Computed values

When KN3Zr2 (space group I4/mmm, #139) is calculated with GGA-PBEsol, the density ρ is 4.71 g/cm³ and the energy above the convex hull of competing phases is -66 meV atom⁻¹. When Al9Co2Nb8 (space group P-6m2, #187) is calculated with r²SCAN, the density ρ is 6.23 g/cm³, the energy above the convex hull of competing phases is 4 meV atom⁻¹, the atomisation energy per atom is 5.34 eV atom⁻¹ and the N(E_F) is 0.46 per eV per atom. We ran r²SCAN on Sr2Au2O7 (space group Imma) and found that its density ρ is 7.64 g/cm³, its energy above the convex hull of competing phases is 200 meV atom⁻¹ and its atomisation energy per atom is 3.92 eV atom⁻¹. We ran r²SCAN+rVV10 on neutral V(Ag) in Ag2InS4Tl (space group I-4, #82) (silver-rich environment) and found that its defect formation energy is 0.96 eV. When V2ZnN (space group Cmcm) is calculated with GGA-PBEsol, the net spin moment is 0.00 μ_B/atom. We ran r²SCAN on KN3O2Sc2Ta3 (space group P3m1, #156) and found that its density ρ is 9.15 g/cm³, its energy above the convex hull of competing phases is 84 meV atom⁻¹, its atomisation energy per atom is 6.76 eV atom⁻¹ and its N(E_F) is 0.18 per eV per atom. When Ni4YZn (space group Cmmm, #65) is calculated with r²SCAN, the net spin moment is 0.00 μ_B/atom. When Al6MgZr7 (space group P-6m2, #187) is calculated with r²SCAN, the mean formation energy of a set of vacancies is 2.12 eV. When Ag16Hg7AlRuSi7O32 (space group Cmm2) is calculated with r²SCAN, the formation energy per atom is -1.21 eV atom⁻¹. When the (001) surface of Co2Zn (space group I4/mmm) is calculated with r²SCAN, the O adsorption energy (r2SCAN) is -0.64 eV. We ran r²SCAN on CoSi (space group Pnma, #62) and found that its modulus of elasticity in shear is 135 GPa and its Young's modulus of elasticity is 329 GPa. When the (11-20) surface of TiRu2OsAl2 (space group P-3m1) is calculated with r²SCAN, the molecular N2 adsorption energy (DFT, r2SCAN) is -1.65 eV.